DFT results

With PET-OMat-S (machine-learned potential), we obtain for a neutral gallium antisite on the lanthanum site (Ga<sub>La</sub>) in AuGa<sub>7</sub>La<sub>2</sub> (P-4m2, #115) (30-site supercell, all Δμ = 0 relative to the elemental phases) a formation energy of 3.18 eV.
Calculations on a neutral vacant hydrogen site (Va<sub>H</sub>) in a sheet of Cd<sub>2</sub>H<sub>2</sub>O<sub>3</sub> (28-site supercell, all Δμ = 0 relative to the elemental phases) with BLYP (remark: doubtful: it includes the strain energy of another functional's geometry) yield a formation energy of 2.42 eV.
Calculations on a neutral Hg-on-In antisite in RbHg2InTe4 (I222) (32-atom cell, from the pure elements) with SevenNet-l3i5 (machine-learned potential) yield a formation energy of 0.91 eV.
Calculations on a neutral B interstitial in Au14ZnIn (P4/mmm) (32-atom cell, from the pure elements) with r²SCAN+SOC (remark: doubtful: it includes the strain energy of another functional's geometry) yield a formation energy of 1.75 eV.